Computed values

Zn2SnO4 (P4122) with Ga at 1.5×10²¹ cm⁻³ on 6.25% of Zn sites, periodic array of neutral dopants, site beside 6 O, at the undoped r2SCAN lattice, site symmetry 2, no spin-orbit coupling
functional: HSE06 on r2SCAN geometries
remark: this method missed its lab check; another form is close in energy, and other methods may prefer it
EF relative to the VB edge: 4.476 eV
optical band gap widening: 1.248 eV
electron optical effective mass: 0.442 mₑ
ħω_p: 2.19 eV

Al:MgZnO2 (Pmc2₁) at [Al] = 6.6×10²⁰ cm⁻³, i.e. 3.12% of the Mg sites, ordered alloy, periodic array of neutral dopants, at the undoped r2SCAN lattice, no spin-orbit coupling
functional: LAK on r2SCAN geometries
remark: the same calculation in HSE06 missed its lab check
EF relative to the VB edge: 3.553 eV
optical band gap widening: 0.704 eV
electron optical effective mass: 0.442 mₑ
ħω_p: 1.44 eV

cubic ZnS (F-43m) with Br on 3.12% of the S sites (8.0×10²⁰ cm⁻³), periodic array of neutral dopants, at the undoped r2SCAN lattice, no spin-orbit coupling
functional: TASK on r2SCAN geometries
remark: the same calculation in HSE06 missed its lab check; the Fermi level is uncertain; the sampled k-points may miss some valleys
EF relative to the VB edge: 4.616 eV
optical band gap widening: 0.920 eV

Ta-doped InGaZnO4 (R3m, 4% of In sites, 4.9×10²⁰ cm⁻³), crystal with Ga and Zn in separate layers, periodic array of neutral dopants, at the undoped r2SCAN lattice, no spin-orbit coupling
functional: TASK on r2SCAN geometries
remark: the same calculation in HSE06 missed its lab check; the Fermi level is uncertain
EF relative to the VB edge: 3.578 eV
optical band gap widening: 0.915 eV

anatase TiO2 (I41/amd) with H/(H+O) = 3.12% (1.8×10²¹ cm⁻³), periodic array of neutral dopants, at the undoped r2SCAN lattice, no spin-orbit coupling
functional: HSE06 on r2SCAN geometries
remark: this method missed its lab check; the Fermi level is uncertain
EF relative to the VB edge: 4.142 eV